{"formula": "zinc-blende ZnS", "case": "+2.4% strain along [111], no Poisson relaxation", "xc": "Stillinger-Weber (force field)", "E(ε) − E(0) [meV/atom]": 3.541, "σ_uniaxial (tensile > 0) [GPa]": 2.348}
{"formula": "BaMg2Bi2", "sg": "P-3m1", "xc": "MACE-MPA-0 (machine-learned potential)", "elastic stiffness coefficient c44 [GPa]": 23.59, "Poisson's ratio from the Hill-averaged bulk and shear moduli": 0.256, "vL (polycrystal) [km/s]": 3.236, "polycrystalline shear wave velocity [km/s]": 1.854, "Debye temperature from elastic wave velocities [K]": 188.1}
{"formula": "Pb2CuTeO6", "sg": "I4/m", "case": "biaxially strained by +1% in the (001) plane", "xc": "r2SCAN+rVV10", "magnetic moment per atom [μB per atom]": 0.10}
{"formula": "ScCu3Se3", "sg": "R-3", "xc": "r²SCAN", "lattice constant a [Å]": 6.818, "cell parameter along the c axis [Å]": 19.32, "calculated density [g/cm³]": 6.053, "⟨dNN⟩ [Å]": 2.453, "smallest first-neighbour distance of scandium [Å]": 2.732, "distance from scandium to the furthest atom in its first coordination sphere [Å]": 2.744, "measured": "ScCu3Se3 (trigonal, P-3): density = 6.5 g/cm³ (X-ray)"}
{"formula": "cobalt tetraphosphide", "sg": "Immm", "xc": "GGA-PBE", "cell volume per atom [Å³ per atom]": 15.6}
{"formula": "orthorhombic sodium tantalate", "sg": "Pnma", "case": "+2% strain along [001], no Poisson relaxation", "xc": "HSE06@PBE", "calculated direct gap Eg,dir [eV]": 4.279, "measured": "unstrained NaTaO3 (orthorhombic perovskite, Pnma): band gap = 4.0 eV"}
{"formula": "DyLaNi2C4", "sg": "Amm2", "case": "biaxially strained by +1.2% in the (001) plane", "xc": "GGA-PBEsol", "magnetic moment per atom [μB per atom]": 0.59}
{"formula": "ScBi2FeO6", "sg": "R3", "case": "+1.5% uniaxial strain along [0001]", "xc": "GGA-PBE", "remark": "not the ground state", "magnetic moment per atom [μB per atom]": 0.50}
{"formula": "ordered AlP0.25As0.75", "sg": "Pmm2", "case": "biaxially strained by +1.5% in the (001) plane", "xc": "GGA-PBE", "calculated band gap Eg [eV]": 1.35}
{"formula": "wurtzite indium nitride", "sg": "P6_3mc", "case": "-2.25% biaxial strain parallel to (11-20), zero out-of-plane strain", "xc": "MACE-MPA-0 (machine-learned potential)", "E(ε) − E(0) [meV/atom]": 13.76, "mean in-plane stress σ∥ (positive = tensile) [GPa]": -6.358}
{"formula": "niobium disulfide", "sg": "P-3m1", "case": "biaxially strained by +2% in the (0001) plane", "xc": "DFT-LDA", "N(E) within ~0.2 eV of EF [states/eV per atom]": 0.627, "average Fermi velocity [10⁵ m/s]": 4.352}
{"formula": "double perovskite Ba2CdOsO6", "case": "P = 3 GPa", "xc": "WC", "N(E) within ~0.2 eV of EF [states/eV per atom]": 0.493, "spin polarization ratio near the Fermi energy [%]": 88.64, "largest on-site spin moment [Bohr magnetons]": 1.147}